Computed values

| crystal | system | method | remark | F binding energy relative to interstitial F 4.8 Å into a-SiO2, positive if bound, EF at the VBM of a-HfO2 [eV] | Eb (positive if bound) vs. interstitial F 4.8 Å into amorphous SiO2, EF at mid-gap of amorphous HfO2 [eV] | binding energy (positive if bound) relative to interstitial F 4.8 Å into the amorphous SiO2, Fermi level at the CBM of amorphous HfO2 [eV] |
|---|---|---|---|---|---|---|
| V_O with added F near the a-HfO2/a-SiO2 interface | d_int = 5.5 Å (in a-SiO2, from interface #1) | hybrid DFT (HSE06) | one site in one model; not checked against measurements | 4.87 | 2.10 | -0.50 |